Computed values

r²SCAN+rVV10 gives 121Sb Mössbauer spectroscopy of Ag1 Br5 K1 Sb1 [C2/c] a chemical isomer shift of antimony with respect to InSb of -9.60 mm/s, an antimony nuclear quadrupole coupling e²Qq of -2.69 mm/s, an EFG V_zz (Sb) of 6.13 ×10²¹ V/m² and an EFG asymmetry parameter η at the Sb site of 0.51. r2SCAN meta-GGA predicts that the 121Sb Mössbauer spectrum of NaLi2SbCl6 [R3] has a chemical isomer shift of antimony with respect to InSb of -10.19 mm/s, an antimony nuclear quadrupole coupling e²Qq of 1.94 mm/s, an EFG V_zz (Sb) of -4.41 ×10²¹ V/m² and an EFG asymmetry parameter η at the Sb site of 0.00.